Computed values

rhombohedral NiRhSb₂Ti₂ (No. 160), (11-20) facet, t_film = 8.4 Å by DFT-LDA (remark: doubtful: it includes the strain energy of another functional's geometry) → surface energy 1.7 J/m²
rhombohedral CdMgSTe (No. 160), (11-20) facet, t_film = 6.5 Å by N12 (remark: doubtful: it includes the strain energy of another functional's geometry) → surface energy 0.3 J/m²
trigonal FeIO₆Sr (No. 149), (11-20) facet, t_film = 10.4 Å by PET-OMat-S (machine-learned potential) (remark: not the ground state) → surface energy 1.1 J/m²
tetragonal Hf₅MnRh₄ (No. 123), (110) facet, t_film = 9.0 Å by HSEsol (remark: doubtful: it includes the strain energy of another functional's geometry) → surface energy 1.5 J/m²